Calculations on an O atom (neighbours Ga at 1.79 Å (which has 4 O), Ga at 1.80 Å (4 O); 2.88 Å from the defect) at an O vacancy holding one H (charge -1; as H on metal; the missing O was bonded to 1 In, 1 Ga and 1 Zn; nearest metals Zn at 2.0 Å, In at 2.1 Å, Ga at 2.2 Å, Ga at 2.6 Å and Ga at 2.9 Å) in amorphous InGaZnO4 with r²SCAN (remark: not checked against measurements; a learned potential made the glass; it may ionize in a larger cell; metals trap two of the electrons, and in HSE06 such forms are almost never as stable as charge +1; without the cell's charged background, about 0.2 eV higher per unit of positive charge; with the core hole its sign may differ) yield an O 1s binding energy shift without final-state effects, relative to the O average in the defect-free film of -0.58 eV and a defect-induced initial-state shift in the O 1s binding energy of the same atom of -0.64 eV.

With PBE0-D3(BJ)//ωB97X-D3(BJ), we obtain for the gas-phase ion-pair formation e⁻ + GaHI → GaI⁺ + H⁻ + e⁻ (remark: not checked against measurements) a thermochemical onset at 0 K of 9.50 eV.